First-principles data

With r2SCAN, we obtain for HgMgS<sub>3</sub>Te<sub>2</sub>Zn<sub>3</sub> (Cm) a formation energy of -0.76 eV/atom. With PET-OMat-S (machine-learned potential), we obtain for CuY<sub>3</sub> (P4/mmm) a formation energy of -0.09 eV/atom. Calculations on Al<sub>2</sub>PtRu<sub>3</sub>Ti<sub>2</sub> (P4/mmm) with OFR2 yield a formation energy of -0.86 eV/atom. With LDA, we obtain for Ba<sub>6</sub>O<sub>3</sub>Se<sub>5</sub>Zr (Fmm2) (remark: doubtful: it includes the strain energy of another functional's geometry) a formation energy of -2.30 eV/atom. Calculations on BaPdSn<sub>3</sub> (I4mm) with r2SCAN yield a formation energy of -0.68 eV/atom. With r2SCAN, we obtain for GaLiMoOs (F-43m) a formation energy of -0.24 eV/atom. Calculations on Co<sub>2</sub>GeZn<sub>2</sub> (P-3m1) with r2SCAN yield a formation energy of 0.03 eV/atom. Calculations on AuBTi (P-3m1) with r²SCAN+rVV10 yield a formation energy of -0.70 eV/atom. Calculations on ordered BaAcO₂I₀.₅Br₀.₅ (Amm2) with BEEF-vdW yield a formation energy of -2.98 eV/atom. With r²SCAN+SOC, we obtain for Si4Ge3Sn (Pm) a formation energy of 0.08 eV/atom. With LDA, we obtain for ordered Mg<sub>0.25</sub>Hg<sub>0.75</sub>S (P-43m) a formation energy of -0.59 eV/atom. With MS-PBEl, we obtain for Ta2Al3 (C2/m) a formation energy of -0.22 eV/atom. Experimentally, Ta2Al3 (phase not stated) has a formation enthalpy of -94.6 kJ/mol (298 K, Knudsen effusion mass spectrometry). Calculations on Au<sub>4</sub>V (C2/m) with HSE06 yield a formation energy of -0.19 eV/atom. Calculations on Ag<sub>3</sub>Au<sub>3</sub>Fr<sub>2</sub>S<sub>4</sub> (P-1) with HSE06 (remark: doubtful: it includes the strain energy of another functional's geometry) yield a formation energy of -0.53 eV/atom. Calculations on PbSSeSn (R3m) with PET-MAD-S 1.6 (machine-learned potential) yield a formation energy of -0.55 eV/atom. Calculations on ordered Si<sub>0.25</sub>Ge<sub>0.75</sub>C (P-43m) with r2SCAN yield a formation energy of 0.15 eV/atom. With SevenNet-l3i5 (machine-learned potential), we obtain for HfPd5 (Cmmm) a formation energy of -0.63 eV/atom. Calculations on ordered Ge<sub>0.2</sub>Si<sub>0.8</sub>C (P3m1) with PBEsol yield a formation energy of -0.13 eV/atom. With LDA, we obtain for GaInSSe (C2/m) (remark: doubtful: it includes the strain energy of another functional's geometry) a formation energy of -0.50 eV/atom. Calculations on Fe2SiGe (P4/mmm) with PBEsol yield a formation energy of -0.34 eV/atom. With PBEsol, we obtain for In<sub>3</sub>La<sub>2</sub>ScTe<sub>6</sub> (Cm) a formation energy of -0.91 eV/atom. Calculations on S<sub>3</sub>Se<sub>3</sub>SnZr<sub>2</sub> (P3m1) with r²SCAN+D3(BJ) yield a formation energy of -1.30 eV/atom. With PBEsol+D4, we obtain for BGa<sub>3</sub>N<sub>4</sub> (P-43m) a formation energy of -0.67 eV/atom. Calculations on AlBaGeZn<sub>2</sub> (Imm2) with r2SCAN yield a formation energy of -0.38 eV/atom. Calculations on Hg<sub>3</sub>Se<sub>7</sub>Zn<sub>4</sub> (R3) with LDA (remark: doubtful: it includes the strain energy of another functional's geometry) yield a formation energy of -0.43 eV/atom. Calculations on CuGaHg<sub>2</sub>S<sub>4</sub> (I-4) with LDA yield a formation energy of -0.51 eV/atom. With rev-vdW-DF2, we obtain for Ir<sub>3</sub>W (Pm-3m) a formation energy of -0.28 eV/atom. Calculations on Li3SbSe2Te2 (Cmm2) with HSE06 yield a formation energy of -0.72 eV/atom. Calculations on ordered HfTe<sub>0.75</sub>Se<sub>0.25</sub> (C2) with optB86b-vdW (remark: doubtful: it includes the strain energy of another functional's geometry) yield a formation energy of -0.77 eV/atom. Calculations on Ag<sub>2</sub>O<sub>2</sub>Sr (I4<sub>1</sub>/amd) with r2SCAN yield a formation energy of -1.28 eV/atom. With rVV10, we obtain for HfNbSe<sub>3</sub>Te (P3m1) a formation energy of -0.85 eV/atom. Calculations on O<sub>8</sub>PbSi<sub>2</sub>Sn (C2/m) with r²SCAN+rVV10 yield a formation energy of -2.04 eV/atom.